Computed values

a free-standing (100) film of 8 cation layers cut from tetragonal (P42/nmc) Hf0.5Zr0.5O2, indexed on a 3.6 × 3.6 × 5.2 Å cell, Hf and Zr in alternate planes, with 1 NH3 taken up on each face per 37 Å² cell by r2SCAN+rVV10 (remark: not checked against measurements; it may have no barrier to the lower form; only metastable) -> ⟨d_bond⟩ in cation layer 1 from the surface (both faces averaged) 2.096 Å, ⟨d_bond⟩ in cation layer 2 from the surface (both faces averaged) 2.162 Å, ⟨d_bond⟩ in cation layer 3 from the surface (both faces averaged) 2.137 Å, ⟨d_bond⟩ in cation layer 4 from the surface (both faces averaged) 2.148 Å